DFT results

formula  symmetry  method  result
Nb7C8  Fm-3m  r2SCAN  crystal density 7.01 g/cm^3; decomposition energy (negative if stable) 266 meV atom⁻¹; crystal binding energy relative to isolated atoms 7.40 eV atom⁻¹; density of states at the Fermi level 0.23 per eV per atom
zinc germanium dinitride (ZnGeN2)  Pmc21, no. 26  r2SCAN  crystal density 6.09 g/cm^3; crystal binding energy relative to isolated atoms 4.04 eV atom⁻¹
ThFe4Cu3O12  Im-3, no. 204  r2SCAN  crystal density 6.92 g/cm^3; decomposition energy (negative if stable) 24 meV atom⁻¹; crystal binding energy relative to isolated atoms 5.20 eV atom⁻¹; density of states at the Fermi level 0.15 per eV per atom
B5SeS4  P-1, no. 2  r2SCAN  crystal density 2.88 g/cm^3; decomposition energy (negative if stable) 12 meV atom⁻¹; crystal binding energy relative to isolated atoms 4.95 eV atom⁻¹